Q: What does GGA-PBEsol give for orthorhombic Cs2AuP (No. 63)?
A: The volume per atom is 33.5 Å³/atom.